Task: estimate the DFT-HSE06 result for NiSb3 in Im-3 (r2SCAN structure).
Answer: product of bulk resistivity and electron mean free path, ρ₀λ, for constant mean free path 17.3 ×10⁻¹⁶ Ω m²

Task: estimate the HSE06 on r2SCAN+rVV10 geometries result for Pbcn-phase HfO2 with Ti substituting 18.8% of the cations (stress-free, one quasi-random Hf26Ti6O64 cell) (remark: not checked against measurements).
Answer: highest occupied level relative to that of the polar Pca2_1 phase, aligned at the anions -0.34 eV and anion-aligned conduction band edge, with the polar Pca21 phase's conduction band edge as zero 0.25 eV

Task: estimate the DFT-r2SCAN result for Ca3AuN in #221 (r2SCAN structure).
Answer: ballistic conductance per unit area across the (001) plane 0.308 ×10¹⁵ S/m², ballistic conductance per unit area across the (110) plane 0.364 ×10¹⁵ S/m² and ballistic conductance per unit area across the (111) plane 0.392 ×10¹⁵ S/m²

Task: estimate the one-shot HSE06 on r2SCAN+rVV10 orbitals and geometries result for a freestanding (011)-oriented Hf0.5Zr0.5O2 thin film 8 cation layers thick, cut from the ferroelectric orthorhombic Pca2_1 phase (polar axis c, Hf and Zr in alternate planes, with 1 × (3 O replaced by 2 N) on each face per 37 Å² cell) (remark: not checked against measurements; includes the effect of the field from its faces' net charge).
Answer: surface excess energy per unit area, averaged over the top and bottom surfaces and referenced to the crystal and free NH3 and H2O at 0 K 3.196 J m⁻² and ΔE vs. bulk m-phase (P21/c) and free NH3 and H2O at 0 K 1000.8 meV per cation

Q: What does ωB97M(2)//PBE0-D3(BJ) give for the gas-phase reaction Y(NiPr2)3 → YH(NiPr2)2 + iPrN=CMe2 (remark: not checked against measurements)?
A: The ΔH(298 K) of reaction is 180.5 kJ/mol.

Task: estimate the RPBE//rev-vdW-DF2 result for surface decomposition of AlF2* to AlF* + F* on the Al termination of Al3Ti(110) (remark: this method puts whole depositions too far uphill).
Answer: reaction energy with each species adsorbed separately 0.52 eV

Q: What does HSE06 on r2SCAN+rVV10 geometries give for Mg-doped, O-deficient tetragonal Hf0.5Zr0.5O2 (P42/nmc) with Mg on 3.12% of cation sites and compensating vacancies on 1.56% of O sites (clamped to the polar phase's (111) plane at +2% biaxial strain, in its own lowest orientation, one quasi-random Zr16Hf15MgO63 cell) (remark: the same calculation in r2SCAN+rVV10 missed its lab check; the tetragonal cell is distorted, and is tetragonal only on average)?
A: The energy above the polar Pca2_1 film is 14.6 meV per formula unit.

Task: estimate the ωB97X-D3(BJ) result for gaseous SnMe3Br (name: bromotrimethyltin).
Answer: Hirshfeld charge of the tin atom 0.51 e, Hirshfeld charge on each CH3 ligand -0.09 e and Hirshfeld charge of the bromine atom -0.24 e

Task: estimate the PBEsol ΔSCF on r2SCAN geometries result for an added O atom (bonded to 6 Ti at 2.02 to 2.11 Å; 2.1 Å into the electrode from the electrode's outer plane) at O on C's site (2.1 Å into the electrode from the electrode's outer plane) in a stack of (001)-oriented monoclinic HfO2 between (001)-oriented Ti3AlC electrodes (remark: atoms' shifts narrowly missed their lab check; one small model of the interface; the stack's own moments are left out).
Answer: XPS binding energy of O 1s with respect to the Fermi level, calibrated to a single experimental line 532.61 eV

Q: What does r2SCAN+rVV10 give for the etch step (*O)3Si(CH3) + HF(g) → (*O)2SiF(CH3) + *OH (HF breaking the Si-O back bond) on non-crystalline SiO2 carrying 4.1 Si-CH3 moieties per nm² (at the Si that starts bonded to O at 1.62, O at 1.64, O at 1.67 and C at 1.85 Å, whose 1.62 Å bond breaks, 1.45 nm² cell) (remark: not checked against measurements; may include the release of crowding strain; one patch of a glass that a learned potential made; one site of one small amorphous model)?
A: The reaction energy from separated reactants to product is -0.21 eV.

Q: What does DFT-r2SCAN give for Si-doped m-HfO2 (P21/c), 9.38 cat% Si (stress-free, one quasi-random Hf29Si3O64 cell) (remark: not checked against measurements; the monoclinic phase is strongly distorted)?
A: The theoretical bandgap energy (counting any defect levels) is 4.84 eV.

Task: estimate the PBEsol + transition-state theory with r2SCAN vibrations result for the point defect V_Pt in platinum dialuminide in #225 (remark: the same calculation in r2SCAN missed its lab check on diffusion in compounds; a lower path may exist).
Answer: log10(D_defect / cm² s⁻¹) at 300 °C -24.8